DFT results

formula, space group, theory, result
rhombohedral Ga4BAs2Sb3, "R3m, #160", DFT (PBEsol), V/N 24.7 Å^3/atom
rhombohedral NaYF4 (sodium yttrium tetrafluoride), "R-3m, #166", DFT (PBEsol), theoretical minimum direct band gap 6.833 eV